Simulation summary

Ca4AsSbO (I4mm), -0.8% biaxial strain in the (100) plane | DFT (LDA) | lowest ω$_{opt}$(Γ) (< 0 if imaginary): 91.66 cm⁻¹
TaPtGe (P2$_{1}$/m), constrained to the VPtGe lattice | DFT (PBEsol) | lowest ω$_{opt}$(Γ) (< 0 if imaginary): 89.25 cm⁻¹
CdIn$_{2}$Te$_{2}$Se$_{2}$ (C2) | PET-OMat-S (machine-learned potential) | lowest ω$_{opt}$(Γ) (< 0 if imaginary): 46.11 cm⁻¹
rhombohedral perovskite potassium metaniobate, +1.5% strain applied along the [1-100] axis | DFT (PBEsol) | lowest ω$_{opt}$(Γ) (< 0 if imaginary): 145.4 cm⁻¹ | lattice thermal conductivity at 300 K, averaged over x, y and z: 7.694 W m⁻¹ K⁻¹ | lattice contribution to the thermal conductivity normal to the c axis at 300 K: 7.825 W m⁻¹ K⁻¹ | lattice thermal conductivity in the c direction at 300 K: 7.431 W m⁻¹ K⁻¹ | directionally averaged lattice thermal conductivity at 300 K without isotope scattering: 7.734 W m⁻¹ K⁻¹; vs experiment: unstrained KNbO3 (orthorhombic, Amm2): thermal conductivity 4 W/(m K)
In3GaAs4 (Pmm2) | DFT (LDA) | lowest ω$_{opt}$(Γ) (< 0 if imaginary): 47.92 cm⁻¹
Hf3TiIr4 (Imm2), -1% biaxial strain in the (100) plane | DFT (r2SCAN) | lowest ω$_{opt}$(Γ) (< 0 if imaginary): 55.82 cm⁻¹
β-tellurium(VI) oxide | r2SCAN+D3(BJ) | lowest ω$_{opt}$(Γ) (< 0 if imaginary): 228.3 cm⁻¹ | one-third of the trace of the high-frequency dielectric tensor: 4.514 | n$_{avg}$ (long-wavelength limit, mean over directions): 2.125
CrCo$_{5}$ (P-62m) | DFT (r2SCAN) (remark: doubtful) | lowest ω$_{opt}$(Γ) (< 0 if imaginary): 175.3 cm⁻¹